Simulation summary

Ag$_5$CrCl$_8$ [#65] by r²SCAN+U -> ρ 4.40 g/cc, energy relative to the most stable decomposition products 14 meV/atom
Ca4FeO5 [R-3m] by r²SCAN+rVV10 -> volume 13 Å^3/atom
CaLu$_2$O$_4$ [#227], gap: HSE06, wavelength: 589, thickness: 500 by r²SCAN with independent particles and HSE06's gap -> ε$_∞$ (IPA) 3.45
FeAl$_3$O$_6$ [#7] by r²SCAN+U -> ρ 4.34 g/cc
TlCoCl3 [P63/mmc] by r²SCAN+U -> computed minimum direct energy gap 2.98 eV
defect chalcopyrite HgGa$_2$Te$_4$ by HSEsol -> enthalpy of formation -0.4 eV per atom
KAs$_3$O$_4$Cl$_2$ [#1] by r²SCANh -> computed minimum direct energy gap 4.74 eV, ρ 3.08 g/cc
CaIBr [#87] by DFT-PBE -> net magnetization 0.0 μB per atom
2H-NbSe$_2$ by optB86b-vdW -> enthalpy of formation -0.9 eV per atom
Cs$_2$MgH$_4$ [#139] by r²SCANh -> enthalpy of formation -0.3 eV per atom
Li$_3$CrI$_6$ [#12] by DFT (r2SCAN) -> magnetization μ_0M (r2SCAN) 0.12 T
CoCrI$_4$ [#18] by r²SCAN+U+rVV10 -> ρ 5.31 g/cc, energy relative to the most stable decomposition products 76 meV/atom